Computed values

We ran PBE on ZrTaMn [Imma] ((010) biaxial strain, ε = -2%) and found that its distance from Mn to its farthest first-shell neighbor is 3.251 Å and its ε_⊥ (normal to the (010) plane) is 1.929 %. We ran LDA on germanium and found that its calculated band gap is 0.29 eV. When Ag3In4 [I4/mmm] ((001) biaxial strain, ε = +1.5%) is calculated with LDA, the electronic density of states near the Fermi level (within about 0.2 eV) is 0.335 states/eV per atom, the strain energy E_s is 1.890 meV per atom and the average in-plane stress (tensile positive) is 1.033 GPa. We ran PBE on IrMoO4 [Cmmm] (pressure: 5 GPa) (remark: not the ground state) and found that its electronic density of states at the Fermi level N(E_F) is 0.362 states/eV per atom, its spin polarization around the Fermi energy is 23.30 % and its maximum atom-resolved spin moment is 0.588 μ_B. We ran MACE-MPA-0 (machine-learned potential) on YNbSi4 [I4/mmm] (remark: without LO-TO splitting) and found that its maximum zone-center phonon frequency (no LO-TO splitting) is 322 1/cm. When δ-AuSn [P63/mmc] is calculated with PBEsol, the resistivity–mean free path product in the basal plane is 10.43 10⁻¹⁶ Ω m² and the ρλ along the c-axis is 11.99 10⁻¹⁶ Ω m². When Ag2PbSnS4 [C2/m] (constrained to the Ag2PbGeS4 lattice) is calculated with PBE, the electronic density of states near the Fermi level (within about 0.2 eV) is 0.216 states/eV per atom. When BaPbZr2O6 [Amm2] is calculated with r2SCAN, the calculated band gap is 4.05 eV. When gallium antimonide (uniaxial strain ε = -0.8% along [001]) is calculated with PBEsol (remark: doubtful: the gap is so narrow that the bands may be crossed or inverted), the calculated E_g^dir is 0.047 eV. Experiment gives unstrained GaSb (sphalerite, F-43m) a band gap of 0.7 eV. We ran r2SCAN on ordered CdSe0.5S0.5 [Pmn2_1] and found that its volume per atom is 27.2 Å3/atom. We ran HSE06 on NaCl-type strontium sulphide and found that its calculated E_g^dir is 4.013 eV. Experiment gives SrS (Fm-3m) a smallest direct gap of 4.83 eV (NaCl structure, 2 K, at X). When ordered GaP0.75As0.25 [Amm2] is calculated with AM05, the calculated band gap is 1.31 eV. In experiments on GaP0.75As0.25 (alloy, F-43m), the band gap is 2.12 eV (300 K, indirect, single-crystal epitaxial film, optical measurement).